Formula	Space group	Theory	Result
hexagonal titanium zinc arsenide (Ti6ZnAs2)	P-62m	GGA-PBEsol	DOS near EF (about ±0.2 eV) 0.698 states/eV per atom; GH 78.99 GPa; E_Hill 200.1 GPa; c11 254.9 GPa; c12 99.58 GPa; c13 97.30 GPa
monoclinic SnGe4O9	C2	r²SCAN	ΔHf -1.69 eV atom⁻¹